According to rev-vdW-DF2, the band of the Hf-Cl stretch of Cl bonded to Hf (the higher in wavenumber of 2 such; one mode per cell) at the reacting site after the step O-HfCl3* + MeOH → O-HfCl2(OMe)* + HCl (earlier: HfCl4 binds at O-H and loses Cl as HCl) on low-cristobalite SiO2(101) (single-silanol coverage: 4.9 nm⁻²) (computational cell 1.6 nm² in area) (remark: such values missed their lab check in r2SCAN+rVV10; the product may have lower forms; less sure, as it couples to atoms that were held) has a harmonic vibrational frequency of 360 cm⁻¹.